Simulation summary

Task: estimate the DFT-r2SCAN result for FeMn2Nb3 in P4/mmm, No. 123.
Answer: lowest optical phonon at the zone centre (negative if imaginary) 95.83 cm⁻¹

Q: What does rVV10 give for In4S3Se in Cm, No. 8 ((100)-plane biaxial strain: +0.5%)?
A: The lowest optical phonon at the zone centre (negative if imaginary) is 42.73 cm⁻¹.

Q: What does DFT (LDA) give for gamma-InSe?
A: The lowest optical phonon at the zone centre (negative if imaginary) is 39.34 cm⁻¹.

Task: estimate the DFT-r2SCAN result for CaLuOP in R-3m, No. 166.
Answer: lowest optical phonon at the zone centre (negative if imaginary) 63.61 cm⁻¹, mean electronic relative permittivity 6.160, long-wavelength refractive index (mean over directions) 2.482 and birefringence (extraordinary less ordinary index) 0.029

Task: estimate the DFT-PBEsol result for Al2AsIn2P3 in P3m1, No. 156.
Answer: lowest optical phonon at the zone centre (negative if imaginary) 45.65 cm⁻¹

Q: What does PET-OMat-S (machine-learned potential) give for HfO6Pt2 in P-31m, No. 162?
A: The lowest optical phonon at the zone centre (negative if imaginary) is 148.2 cm⁻¹, the mean lattice thermal conductivity at 300 K is 25.23 W/(m K), the lattice thermal conductivity across the c axis at 300 K is 28.62 W/(m K), the lattice thermal conductivity along the c axis at 300 K is 18.46 W/(m K) and the mean lattice thermal conductivity at 300 K with a single isotope of each element is 25.47 W/(m K).

Q: What does MACE-MPA-0 (machine-learned potential) give for BaCrF6 in R-3m, No. 166 ((0001)-plane biaxial strain: -0.5%)?
A: The lowest optical phonon at the zone centre (negative if imaginary) is 41.18 cm⁻¹.

Task: estimate the DFT-r2SCAN result for NbRu2Al in Fm-3m (+1.5% biaxial strain in the (001) plane).
Answer: lowest optical phonon at the zone centre (negative if imaginary) 193.3 cm⁻¹

Task: estimate the PET-MAD-S 1.6+D3(BJ) (machine-learned potential) result for Bi4Se5Te in Cm, No. 8.
Answer: lowest optical phonon at the zone centre (negative if imaginary) 38.10 cm⁻¹

Q: What does DFT-r2SCAN give for CdMgSr10 in I4/mmm, No. 139?
A: The lowest optical phonon at the zone centre (negative if imaginary) is 36.34 cm⁻¹.

Task: estimate the PET-OMat-S (machine-learned potential) result for Ba2O6PtTi in Fm-3m, No. 225.
Answer: lowest optical phonon at the zone centre (negative if imaginary) 125.1 cm⁻¹, mean lattice thermal conductivity at 300 K 4.796 W/(m K) and mean lattice thermal conductivity at 300 K with a single isotope of each element 4.810 W/(m K)

Q: What does MACE-MPA-0 (machine-learned potential) give for Mg3Rh4V in P4/mmm, No. 123?
A: The lowest optical phonon at the zone centre (negative if imaginary) is 88.24 cm⁻¹.

Q: What does DFT-PBEsol give for Pt7In in Fm-3m?
A: The lowest optical phonon at the zone centre (negative if imaginary) is 80.36 cm⁻¹, the electron-phonon coupling constant λ is 0.381 and the electrons' mean free path at 300 K is 5.329 nm.

Q: What does GAM give for BiCuSn in F-43m, No. 216?
A: The lowest optical phonon at the zone centre (negative if imaginary) is 73.74 cm⁻¹.

Task: estimate the DFT-r2SCAN result for Au2CuNiSn2 in Immm, No. 71 (P = 16 GPa).
Answer: lowest optical phonon at the zone centre (negative if imaginary) 60.42 cm⁻¹

Task: estimate the DFT-r2SCAN result for AlO4W in Cmmm, No. 65 ((010)-plane biaxial strain: +2.4%) (remark: doubtful).
Answer: lowest optical phonon at the zone centre (negative if imaginary) 118.2 cm⁻¹

Task: estimate the DFT-PBEsol result for Y2PdSi in Amm2.
Answer: lowest optical phonon at the zone centre (negative if imaginary) 111.6 cm⁻¹, electron-phonon coupling constant λ 0.277 and electrons' mean free path at 300 K 5.274 nm

Task: estimate the PET-OMat-S (machine-learned potential) result for PtPdNi2Si2 in P3m1.
Answer: lowest optical phonon at the zone centre (negative if imaginary) 98.03 cm⁻¹

Q: What does r²SCAN+D3(BJ) give for C2H6Zn in P21/c, No. 14 (P = 1.5 GPa)?
A: The lowest optical phonon at the zone centre (negative if imaginary) is 63.30 cm⁻¹.

Q: What does HSE06+D3 give for Cl3Sn in R-3, No. 148?
A: The lowest optical phonon at the zone centre (negative if imaginary) is 23.32 cm⁻¹.

Task: estimate the r²SCAN+rVV10 result for Mo3Te8W in Imm2, No. 44 ((010)-plane biaxial strain: -1.5%).
Answer: lowest optical phonon at the zone centre (negative if imaginary) 23.46 cm⁻¹

Task: estimate the DFT-PBEsol result for Pb2SSe in I41/amd, No. 141 (P = 2 GPa).
Answer: lowest optical phonon at the zone centre (negative if imaginary) 37.13 cm⁻¹

Task: estimate the DFT-PBEsol result for C2PTi3 in P63/mmc, No. 194.
Answer: lowest optical phonon at the zone centre (negative if imaginary) 118.2 cm⁻¹, resistivity from phonons at 300 K (in the basal plane) 30.27 μΩ cm, resistivity from phonons at 300 K (along c) 31.12 μΩ cm, electron-phonon coupling constant λ 0.571 and electrons' mean free path at 300 K 4.667 nm

Task: estimate the DFT-PBEsol result for La6Sn3O2 in I4/mmm.
Answer: lowest optical phonon at the zone centre (negative if imaginary) 39.91 cm⁻¹